Computed values

wolframite-type manganese(II) molybdate by PBE0 => electronic permittivity 5.10